formula & symmetry & functional & modulus of rigidity (G) [GPa] & modulus of elasticity [GPa] \\
\hline
orthorhombic SnCu2Te3 & Imm2 & r2SCAN & 23 & 60 \\
rhombohedral Co9Lu2Dy & R-3m & PBEsol & 51 & 139 \\
CuGaCr4Te8 & F-43m & r2SCAN & 28 & 73 \\
tetragonal Hf2SiAs3 & P-4m2 & r2SCAN & 62 & 160 \\
Pd4As3Se5 & R3 & r2SCAN & 34 & 93 \\
tetragonal Tl3CdSr4 & I4/mmm & PBEsol & 18 & 46 \\
monoclinic RuNiLaSrO6 & Pc & r2SCAN & 71 & 186 \\
Cr3Si-type AlNb3 & - & r2SCAN & 34 & 95 \\
RbMg4P3 & R-3m & r2SCAN+rVV10 & 31 & 75 \\
Pd2NbAl & P4/mmm & r2SCAN & 77 & 203 \\
hexagonal Ni12Li2Si7 & P-6 & r2SCAN & 47 & 128 \\
rhombohedral Cd4AgPt2 & R-3m & r2SCAN & 24 & 66 \\
hexagonal Pt2NaSe3 & P63mc & r2SCAN & 17 & 44 \\
monoclinic SnK2CsTe3 & P21/c & r2SCAN+rVV10 & 9 & 22 \\
Ba3Sn2O7 & I4/mmm & r2SCAN & 69 & 174 \\
YBiSe2 & R-3m & r2SCAN+rVV10 & 15 & 41 \\
hexagonal RhScGe & P-62m & r2SCAN & 79 & 202 \\
hexagonal Ir3CaB2 & P6/mmm & r2SCAN & 141 & 355 \\
LiZr2S4 & Fd-3m & r2SCAN+rVV10 & 21 & 57 \\
Sc3Sn7 & Cmmm & r2SCAN & 26 & 70 \\
LaBiO4 & C2/c & r2SCAN & 53 & 138 \\
Cs3(CO3)F & R-3c & r2SCAN & 8 & 22 \\
HfZrTi2As2 & I4mm & r2SCAN & 78 & 198 \\
orthorhombic Zn3SeS2 & Fdd2 & r2SCAN+rVV10 & 33 & 87 \\
orthorhombic NbCdO3Cl & Pnma & r2SCAN+rVV10 & 26 & 70 \\
Gd2O2Te & I4/mmm & r2SCAN & 41 & 106 \\
tetragonal OsNb2H2 & I4/mmm & r2SCAN & 84 & 226 \\
tetragonal Bi4Ba10O3 & I4/mmm & r2SCAN+rVV10 & 21 & 53 \\
Zn2GeSe4 & I-42m & r2SCAN & 24 & 60 \\
orthorhombic Mo2FeTlO8 & Pnma & r2SCAN+U & 21 & 51 \\
Ti5Ge2Sb2 & Cmce & r2SCAN & 51 & 133 \\
triclinic Bi4Hg3Sb2 & P-1 & r2SCAN+rVV10 & 10 & 27 \\